## MnCoB (space group Fmmm, no. 69)
GGA-PBE results
magnetic moment: 0.7 μB per atom